1. InAlPAs in R3m, neutral Al-on-P antisite (next to 1 Al and 3 In), 32-atom cell: r2SCAN (remark: doubtful) cell spin magnetic moment 0.225 Bohr magnetons, largest on-site spin moment 0.019 Bohr magnetons
2. In7P6Sb in Cm, No. 8, point defect Pb_In (site 5 of 7), 1 in 21: r2SCAN cell length a 7.342 Å, lattice parameter b 4.237 Å, unit-cell edge length c 24.64 Å, doped-site bond distance d_avg, averaged over the 4 nearest neighbours 2.820 Å, relative change in volume per atom 0.839 %
3. TiRuSi(100) in Pnma, No. 62, 9.0 Å film: HISS work function Φ 4.82 eV
4. cobalt(II) telluride in P4/nmm, No. 129: vdW-DF-cx mean density of states in a window of roughly ±0.4 eV centred on EF 0.979 states/eV per atom
5. BaSi2 in R-3m, La substituting for Ba, 1 in 8: mBEEF (remark: doubtful) mean density of states in a window of roughly ±0.4 eV centred on EF 0.218 states/eV per atom
6. beta-MoNi4(100), 5.7 Å film: HSE06 mean density of states in a window of roughly ±0.2 eV centred on EF 0.688 states/eV per atom
7. Pd3B in Pnma, No. 62, point defect Ag_Pd (13-fold site), 1 in 24: r2SCAN mean density of states in a window of roughly ±0.4 eV centred on EF 0.351 states/eV per atom
8. BaMg2Ga6(100) in Immm, No. 71, 6.5 Å film: PBEsol work function Φ 3.75 eV